crystal	symmetry	case	theory	result
NaYb2Ta7C8	P-3m1	spin polarisation off	r²SCAN	volume 13.5 Å³/atom
Tm7P3S6	P-31m	gap: HSE06, wavelength: 589, thickness: 500	r²SCAN+rVV10 with independent particles and HSE06's gap	spread of the onset of absorption between polarisations 0.17 eV; absorption coefficient at 589 nm 0.00 per μm; limiting solar efficiency of a film 500 nm thick 7.7 %; electronic permittivity by independent particles 7.88